First-principles data

HSE06//r2SCAN+rVV10 gives the reaction F(g) → F(surface) on initially bare GaAs(110), after adsorbing 22.2 F per nm² (1.35 nm² cell) (remark: r2SCAN+rVV10 missed its lab check on metals; a rebuilt layer, which a real surface needn't reach) a coverage-averaged reaction energy, 0 → this coverage of -3.99 eV.